Simulation summary

Within binary-encounter-Bethe (BEB) theory on Hartree-Fock orbitals with an ωB97M-V threshold, gaseous Cu(nacnac)(PH3) (name: (N,N'-dimethyl-2,4-pentanediiminato)(phosphine)copper) (remark: not checked against measurements; Hartree-Fock's electronic state may differ from DFT's) is found to have a total electron-impact ionization cross section at 50 eV of 25.5 Å², a total electron-impact ionization cross section at 70 eV of 27.6 Å², a total electron-impact ionization cross section at 100 eV of 27.5 Å², a total electron-impact ionization cross section at 200 eV of 22.9 Å², a total electron-impact ionization cross section at 500 eV of 14.1 Å² and a total electron-impact ionization cross section at 1000 eV of 8.76 Å².
gaseous HfCl(OEt) (name: chloro(ethoxo)hafnium) was studied in binary-encounter-Bethe (BEB) theory on Hartree-Fock orbitals with an ωB97M-V threshold (remark: not checked against measurements; Hartree-Fock's electronic state may differ from DFT's; the spin-orbit correction may lower a closed shell slightly too much), where its total electron-impact ionization cross section at 50 eV equals 13.9 Å², its total electron-impact ionization cross section at 70 eV equals 14.5 Å², its total electron-impact ionization cross section at 100 eV equals 14.0 Å², its total electron-impact ionization cross section at 200 eV equals 11.1 Å², its total electron-impact ionization cross section at 500 eV equals 6.48 Å² and its total electron-impact ionization cross section at 1000 eV equals 3.93 Å².
gaseous BH(NMe2) (name: (dimethylamido)hydridoboron) was studied in binary-encounter-Bethe (BEB) theory on Hartree-Fock orbitals with an ωB97M-V threshold (remark: not checked against measurements), where its total electron-impact ionization cross section at 50 eV equals 9.35 Å², its total electron-impact ionization cross section at 70 eV equals 9.90 Å², its total electron-impact ionization cross section at 100 eV equals 9.61 Å², its total electron-impact ionization cross section at 200 eV equals 7.59 Å², its total electron-impact ionization cross section at 500 eV equals 4.44 Å² and its total electron-impact ionization cross section at 1000 eV equals 2.69 Å².
gaseous GaMe (name: methylgallium) was studied in binary-encounter-Bethe (BEB) theory on Hartree-Fock orbitals with an ωB97M-V threshold (remark: not checked against measurements), where its total electron-impact ionization cross section at 50 eV equals 6.62 Å², its total electron-impact ionization cross section at 70 eV equals 6.76 Å², its total electron-impact ionization cross section at 100 eV equals 6.42 Å², its total electron-impact ionization cross section at 200 eV equals 5.05 Å², its total electron-impact ionization cross section at 500 eV equals 3.08 Å² and its total electron-impact ionization cross section at 1000 eV equals 1.93 Å².